First-principles data

hexagonal CuBaP (P6_3/mmc) was studied in DFT-r2SCAN, where its net magnetic moment equals 0.0 μB per atom.